{"formula": "InGaZnO₄ with an amorphous structure", "case": "H atom (neighbours In at 1.73 Å (which has 4 O), Ga at 1.89 Å (4 O); nearest O at 2.35 and 2.48 Å) at interstitial H (charge -1; as H on metal; nearest metals In at 1.7 Å, Ga at 1.9 Å, Ga at 2.9 Å, In at 3.4 Å and In at 3.5 Å)", "xc": "r²SCAN", "remark": "such values missed their lab check, which had only other elements; a learned potential made the glass; usually not the lowest form at this charge", "²H QCC (C_Q) [MHz]": 0.093, "asymmetry ηQ of the quadrupole coupling tensor": 0.04}